{"formula": "FeOF", "sg": "P-6m2", "xc": "r2SCAN+U", "computed direct band gap [eV]": 3.08}
{"formula": "Rb6OI2", "sg": "Fm-3m", "xc": "r2SCAN+rVV10", "average volume per atom [Å³/atom]": 45}
{"formula": "ScB₂C₂", "sg": "Pbam", "xc": "PBE", "net magnetization [Bohr magnetons per atom]": 0.0}
{"formula": "CsVTeO₆", "sg": "Ima2", "xc": "r2SCAN", "calculated density [g/cc]": 5.27, "energy relative to the most stable decomposition products [meV atom⁻¹]": -43, "cohesive energy of the solid [eV atom⁻¹]": 4.63}
{"formula": "RbPaSe₃", "sg": "Pnma", "xc": "r2SCAN+rVV10", "calculated density [g/cc]": 5.71, "energy relative to the most stable decomposition products [meV atom⁻¹]": -21, "cohesive energy of the solid [eV atom⁻¹]": 4.75}
{"formula": "ReO3-type CaHfF₆", "xc": "PBE", "average volume per atom [Å³/atom]": 20}
{"formula": "BaAl₂Si₂", "sg": "Cmcm", "xc": "r2SCAN", "net magnetization [Bohr magnetons per atom]": 0.0}
{"formula": "RbCoO₂", "sg": "P4/nmm", "xc": "r2SCAN+rVV10", "shear elastic modulus [GPa]": 21, "Young's modulus E [GPa]": 57}